DFT results

## MgV2Rh3 (space group P4/mmm)
r2SCAN results
DOS within ~0.2 eV of E_F: 0.750 states/eV per atom
spin polarization near the Fermi level: 20.36 %
largest local spin magnetic moment μ_spin: 1.024 μ_B
Drude ħω_p (rms average over x, y and z): 4.838 eV
bare in-plane plasma frequency ω_p,ab: 4.747 eV
Drude plasma energy ħω_p along the c axis: 5.016 eV

## WRu2Cu (space group Pmmm)
optB88-vdW results
DOS within ~0.2 eV of E_F: 0.563 states/eV per atom
Fermi-surface average of v_F: 3.615 10⁵ m/s